Formula, Space group, System, Theory, Remark, Result, experiment
CrGd3BeS7, #173, -, PBE+U, -, unit cell dimension a 9.691 Å; lattice parameter c 6.042 Å, -
CsCl-type RhMn, -, "(001) in-plane biaxial strain of +2%, no out-of-plane cell relaxation", revPBE, -, DOS within ~0.2 eV of EF 0.908 states/eV per atom; spin polarisation of the electronic states near the Fermi level 77.03 %; largest local magnetic moment (spin contribution) 3.517 μ_B; strain energy per atom 12.42 meV atom⁻¹; half-trace of the in-plane stress tensor (compression negative) 6.796 GPa, "unstrained RhMn (tetragonal CuAu (L1_0) type, P4/mmm): ordered moment 2.3 μB (for Mn, 77 K, neutron diffraction)"
NiFe7B4, #38, P = 2.5 GPa, PBE, -, DOS within ~0.4 eV of EF 0.757 states/eV per atom; spin polarisation of the electronic states near the Fermi level -17.27 %; largest local magnetic moment (spin contribution) 2.022 μ_B, -
ZnCdMg2O4, #12, -, SevenNet-l3i5 (machine-learned potential), -, volume per atom 11 A^3/atom, -
CdKSb, #129, (001)-plane biaxial strain: -3%, PBEsol, doubtful: the gap is so narrow that the bands may be crossed or inverted, calculated Eg (direct) 0.024 eV, -
In2RhLi, #225, -, PET-OMat-S (machine-learned potential), -, GH 31.15 GPa; modulus of elasticity (Hill average) 83.38 GPa; elastic stiffness c11 101.5 GPa; elastic stiffness c12 78.08 GPa; elastic stiffness c44 58.50 GPa; ν (Hill average) 0.338, -
zinc blende ZnS, -, -, PBEsol, -, GH 34.54 GPa; modulus of elasticity (Hill average) 90.64 GPa; elastic stiffness c11 108.2 GPa; elastic stiffness c12 66.45 GPa; elastic stiffness c44 48.40 GPa, "shear modulus 32.3 GPa (sphalerite, isotropic polycrystalline average), Young's modulus 74 GPa (polycrystal, standard CVD), C11 104.62 GPa (β, single crystal), C12 65 GPa (sphalerite, single crystal, 298 K), C44 44.83 GPa (cubic, single crystal, 300 K, ultrasonic)"
Sb2Te3, -, "atomically thin sheet, biaxially strained in plane by +1.5%", CHGNet 0.3.0 (machine-learned potential), without LO-TO splitting, highest Γ-point phonon frequency 111 cm-1, -
Ru11Mo, #155, +0.5% axial strain in the [1-100] direction, PET-OMAD-S (machine-learned potential), -, volume per atom 13 A^3/atom, -
Al3P2As, #156, -, PBE, -, calculated Eg (direct) 2.338 eV, -
PbGeSSe, Pmn21, +3% shear strain between [001] and [100], PBEsol, -, CBM effective mass 0.23 m_e, -
TiS2, #122, -, GFN1-xTB (tight binding), doubtful: it relaxed to a cell whose proportions differ from the given one's by over 8%, CBM effective mass 2.65 m_e, "TiS2 (C6 (CdI2 type), P-3m1): electron mass 1.5 m_e (9e+20 carriers per cm³, 298 K, n-type, slightly Ti-rich)"